Fe₂Ni₃Ge [P-3m1, trigonal] by MS1 (remark: doubtful: it includes the strain energy of another functional's geometry) -> heat of formation -0.14 eV atom⁻¹
Na₂TiN₂ [P-3m1, trigonal] by WC (remark: doubtful: it includes the strain energy of another functional's geometry) -> heat of formation -0.68 eV atom⁻¹
CuAgSe₃ [C2, monoclinic] by DFT (r2SCAN) -> heat of formation -0.02 eV atom⁻¹
Ga₃InAs₄ [P3m1, trigonal] by SCAN (remark: doubtful: it includes the strain energy of another functional's geometry) -> heat of formation -0.33 eV atom⁻¹